Calculated properties

- In2Nb6Ti (C2/m, no. 12): r²SCAN E_form -0.04 eV atom⁻¹
- Ag3InSr3 (C2/m, no. 12): r²SCAN E_form -0.33 eV atom⁻¹
- O6SnWZn (P-31c, no. 163): r²SCAN E_form -1.94 eV atom⁻¹
- AlSnTi4 (C2/m, no. 12): r²SCAN E_form -0.31 eV atom⁻¹
- Mn3Co2 (R-3m): r²SCAN E_form -0.13 eV atom⁻¹
- Au4SnSr (C2/m, no. 12): r²SCAN E_form -0.44 eV atom⁻¹
- Nb2PdSn (P4/mmm, no. 123): r²SCAN E_form -0.29 eV atom⁻¹
- LaLi2O7Ta2 (I4/mmm, no. 139): r²SCAN E_form -3.04 eV atom⁻¹
- Cu2EuKTe4 (P4mm, no. 99): r2SCAN+rVV10 E_form -0.79 eV atom⁻¹
- Zr5Ga6 (Cmmm): r²SCAN E_form -0.69 eV atom⁻¹
- Cu5Mg (R32, no. 155): r²SCAN E_form 0.00 eV atom⁻¹
- Cu2KNbS4 (Ama2, no. 40): r²SCAN E_form -1.00 eV atom⁻¹
- Ba8Pt5 (Amm2): r²SCAN E_form -0.73 eV atom⁻¹
- Sc3FeGa3Sn2 (P-62m): r²SCAN E_form -0.48 eV atom⁻¹
- Ba3CeNp2O9 (P-3m1, no. 164): r2SCAN+U E_form -3.41 eV atom⁻¹
- CrFr2H6K (Fm-3m, no. 225): r²SCAN E_form -0.27 eV atom⁻¹
- Ni5Pt2Cu (I4/mmm): r²SCAN E_form -0.01 eV atom⁻¹
- Al16Rh3 (Ccce, no. 68): r²SCAN E_form -0.45 eV atom⁻¹
- FeNa2Se2 (Ibam, no. 72): r²SCAN E_form -0.97 eV atom⁻¹
- C4AF (Ca2FeAlO5) (Pnma, no. 62): r2SCAN+U E_form -2.91 eV atom⁻¹ [expt.: Ca4Al2Fe2O10 (Ima2): formation enthalpy = -5090.3 kJ/mol, or -2.931 eV/atom (293 K)]
- C16H18Cu4I4N6 (P-1, no. 2): r2SCAN+rVV10 E_form -0.04 eV atom⁻¹
- CoCs3O5Rb3Zn (Cm, no. 8): r2SCAN+U E_form -1.36 eV atom⁻¹
- Na3Li2IO6 (C2/m): r²SCAN E_form -1.54 eV atom⁻¹
- IrSnV6 (Pm-3, no. 200): r²SCAN E_form -0.29 eV atom⁻¹